First-principles data

Crystal; Symmetry; Theory; Remark; Result
double perovskite Ba₂ErRuO₆; -; r2SCAN; 4f levels left out; "energy above hull 0.0 meV/atom; density 7.39 g/cm³; net moment without 4f moments 0.00 μB per formula unit"
LaPd2Ag; R-3m; r2SCAN; -; "field gradient Vzz (La) -10.2 ×10²¹ V/m²; field gradient's asymmetry (La) 0.00; quadrupole coupling size (La) 50.6 MHz; highest NQR line (La) 10.8 MHz; field gradient Vzz (Pd) 11.4 ×10²¹ V/m²; field gradient's asymmetry (Pd) 0.00"